DFT results

Within B2GP-PLYP-D3(BJ)//ωB97X-D3(BJ), the gas-phase dissociative ionization e⁻ + SiF2(NEt2) → SiF(NEt2) + F⁺ + 2 e⁻ (remark: not checked against measurements) is found to have a thermochemical threshold energy at 0 K of 21.86 eV.
aqueous-phase Si–N bond breaking by H<sub>3</sub>PO<sub>4</sub> in silicon nitride modeled by the Si(NH<sub>2</sub>)<sub>2</sub>(OH)-N(SiH<sub>3</sub>)<sub>2</sub> cluster (3 further explicit waters, etchant at 1 mol/L, associative path) was studied in ωB97M-V/C-PCM//B3LYP-D4 (remark: this method missed its lab check), where its Gibbs energy of the product complex relative to the separated reactants (25 °C) equals -20.1 kJ/mol.
an O vacancy near the interface of Al2O3 on GaN(0001) (1.7 Å into the amorphous Al2O3 from interface 2, the N face, (000-1), of GaN against Al2O3, at a site bonded to 3 Al, Fermi level at the VBM of GaN, against O2 molecules) was studied in r²SCAN (remark: one site in one model; not checked against measurements), where its formation energy (charge +1) equals 4.99 eV.
Within rev-vdW-DF2//r²SCAN+rVV10, the reaction MoCl5 → MoCl4* + Cl* at a full inhibitor layer of acetic acid (bound by AcOH → C2H3O2* + ½ H2; 7.2 per nm²), less one molecule per cell, on clean Pt(111) surface (1.67 nm² cell) (remark: not checked against measurements; the inhibitors move aside, over an unknown barrier) is found to have a transition-state energy (relative to the separated reactants) of 0.46 eV, a shift of the transition-state energy by the inhibitor (inhibited less uninhibited surface, each at its best site) of 2.82 eV and a reaction energy (from the separated reactants to the adsorbed products) of 0.43 eV.
splitting of an adsorbed CO species into atomic C and atomic O, both adsorbed on Rh(211) was studied in rev-vdW-DF2 (remark: not checked against measurements), where its reaction energy (each species adsorbed separately) equals 0.45 eV.
Within rev-vdW-DF2, Ru(CO)2 adsorbed on Ru(10-11) (remark: this method missed its lab check) is found to have a formation energy (against Ru(s), CH4(g), H2O(g) and H2(g)) of 2.07 eV.
an isolated pair of neutral Al and Cl atoms (lowest electronic state found, relative to the separate atoms) was studied in scalar-relativistic PBE0 (remark: not checked against measurements), where its interaction energy (0.4 Å apart) equals 1080.5 eV, its interaction energy (0.45 Å apart) equals 797.7 eV, its interaction energy (0.5 Å apart) equals 587.7 eV, its interaction energy (0.6 Å apart) equals 336.4 eV, its interaction energy (0.7 Å apart) equals 206.5 eV and its interaction energy (0.8 Å apart) equals 134.4 eV.
Within r²SCAN with semicore states, a Ga atom (bonded to 4 O at 1.82 to 1.91 Å) in low-density a-InGaZnO<sub>4</sub> model with ρ = 5.24 g·cm⁻³ (defect-free, quenched sample 2) (remark: such values missed their lab check; a learned potential made the glass) is found to have a quadrupole coupling C_Q of ⁷¹Ga of 17.7 MHz.
Within r²SCAN+rVV10, the reaction AsH3(g) + Cl* → AsH2* + HCl(g) (exchange with a surface group; the two bonds swap partners) at a surface Ge atom next to Si on Cl-covered Si(001)-2×1 (2.36 nm² cell) is found to have a length of the new As-Ge bond in the product of 2.44 Å.
the Σ7 (321)[-111] symmetric tilt grain boundary in bcc Ta was studied in r²SCAN + Landauer transport (remark: this method missed its lab check), where its specific resistance equals 0.696 fΩ m², its mean electron reflection probability equals 54.6 % and its Landauer conductance per area equals 0.7837 ×10¹⁵ S/m².
CpH adsorbed on Si-terminated NiSi2(111) was studied in detailed balance with unit sticking on optB88-vdW//rev-vdW-DF2 (remark: the same calculation in rev-vdW-DF2 missed its lab check on binding energies), where its log10 of the desorption rate constant in s⁻¹ (200 °C) equals 3.3, its log10 of the desorption rate constant in s⁻¹ (300 °C) equals 5.9 and its log10 of the desorption rate constant in s⁻¹ (400 °C) equals 7.7.
WF6 adsorbed on amorphous SiO<sub>2</sub> with 4.1×10¹⁴ OH/cm² (1.45 nm² cell, gas at 10 Pa) was studied in transition-state theory on r²SCAN+rVV10 (remark: not checked against measurements; one patch of a glass that a learned potential made; the slab has a lower form), where its log10 of the equilibrium fractional coverage by the intact molecule, ignoring reactions (250 °C) equals -7.1.
Within ωB97M(2)//PBE0-D3(BJ), the gas-phase reaction Sb(OH) → Sb + OH (remark: not checked against measurements) is found to have a bond dissociation enthalpy at 298 K of 301.0 kJ/mol.
a Si dangling bond with three Si back-bonds in the near-interface region of Si(001) covered by SiO<sub>2</sub>, model 3 (0.8 Å into the Si from interface 2, total charge +1, reaction: Si-H + H in a bond of the channel → bare Si + H2) was studied in r²SCAN + harmonic transition-state theory (remark: one path at one site in one model; the H2 is bound to the site; the reactants have a lower arrangement; only H's modes are counted; no tunnelling; the same calculation in HSE06 missed its lab check), where its kinetic isotope effect on the forward rate, hydrogen over deuterium (at 125 °C) equals 2.0 and its kinetic isotope effect on the forward rate, hydrogen over deuterium (at 400 °C) equals 1.7.
Cu(cyclo[CH2CH2CHCHCH2CHCHCH]) adsorbed on Al-terminated θ-CuAl2(001) was studied in rev-vdW-DF2, where its net Bader charge on the adsorbate equals -2.50 e, its work function change on adsorption (one adsorbate per 1.46 nm²) equals -0.33 eV and its highest harmonic wavenumber of the adsorbate equals 3029 cm-1.
the reaction Mo((CH3)3CN)2(N(CH3)2)2(g) → Mo(s) + 2 CH3C(CH2)CH3(g) + 2 CH3NCH2(g) + 2 H2(g) + N2(g) was studied in rev-vdW-DF2 (remark: this method missed its lab check, putting depositions too far uphill), where its electronic reaction energy equals 3.97 eV, its reaction free energy with each gas at 1 bar (200 °C) equals -1.03 eV, its reaction free energy with each gas at 1 bar (300 °C) equals -1.92 eV and its reaction free energy with each gas at 1 bar (400 °C) equals -2.80 eV.